Computed values

[r2SCAN on r2SCAN+rVV10 geometries] adsorbate-free hexagonal La2O3(0001), surface O atom (bonded to 4 La; 0.7 Å below the adsorbate-free surface's top heavy atom) beside intact adsorbed acetylacetone (enol), adsorbed at an areal density of 0.83/nm² (remark: at best metastable, as a reacted form is lower; a little less sure, as it converged slowly): Bader charge of O (with the core hole, counting its charge) = -0.84 e
[r²SCAN] ordered Hf0.5Zr0.5O2 (space group Pc), Y atom occupying a Zr lattice site next to an Al atom occupying a Hf lattice site (Y(Zr)–Al(Hf)), polar orthorhombic phase, Hf and Zr in alternate (001) planes, charge -2, atom: O with 1 Al at 1.86 Å, 1 Hf at 2.07 Å and 1 Y at 2.32 Å, 1.9 Å from the defect: Bader charge of O (ground state) = -1.45 e, change in the Bader charge of O (from the perfect crystal) = -0.13 e
[r2SCAN on r2SCAN+rVV10 geometries] α-cristobalite SiO2(101) slab with single (Q3) silanols at a coverage of 4.9 nm⁻², surface O atom (bonded to Si, and to Sb of the adsorbate; 0.4 Å below the adsorbate-free surface's top heavy atom) beside the adsorbed product of the step O-Sb(OEt)2* + Te(SiMe3)2 → O-Sb(OEt)(Te(SiMe3))* + SiMe3(OEt) (earlier: Sb(OEt)3 binds at O-H and loses OEt as EtOH), adsorbed at an areal density of 0.61/nm² (remark: the product may have lower forms): Bader charge of O (ground state) = -1.47 e
[r2SCAN on r2SCAN+rVV10 geometries] monoclinic ZrO2(-111) hydroxylated to 4.5 bridged OH groups/nm², surface O atom (bonded to H and Zr, and to Hf of the adsorbate; 0.2 Å above the adsorbate-free surface's top heavy atom) beside intact adsorbed Hf(MeCp)2Me(OMe), adsorbed at an areal density of 0.75/nm²: Bader charge of O (ground state) = -1.32 e, Bader charge of O (with the core hole, counting its charge) = -0.90 e